DFT-PBEsol gives γ-trilithium phosphate a mean electron mass of 0.62 electron masses.